First-principles data

compound; symmetry; functional; mean atomic volume [Å3/atom]
rhombohedral Y4CdAs4S; R3m; PET-OMat-S (machine-learned potential); 32.7